DFT results

Compound  Space group  Case  Functional  Result
Pb2TiO6  P42/mnm  wavelength: 450, thickness: 1000, diameter: 30, bias: 2, gap: HSE06, bands: semilocal  a photodiode's simulation (drift-diffusion, with HSE06's gap and AMSET on r2SCAN+U's bands)  photodetector bandwidth 3.12 GHz; quantum efficiency η at λ = 450 nm 3 %; bandwidth × quantum efficiency 0.10 GHz; saturation photocurrent per unit area 1880.8 A/cm²
orthorhombic Ge1 N2 S1 Si1  Pca2$_1$, orthorhombic  -  r2SCAN+rVV10  crystal density 3.54 g/cm^3; formation energy ΔE$_{cp}$ relative to the most competing phases 137 meV atom⁻¹; cohesive energy per atom 4.97 eV per atom
(10-10)-oriented hexagonal Ba1 Na1 O6 Re1 Ta1 surface  P6$_3$mc, hexagonal  -  r2SCAN  surface energy 1.22 J/m^2
orthorhombic SrF$_2$ (strontium fluoride)  Amm2, orthorhombic  -  HSE06  computed E$_g$ 9.28 eV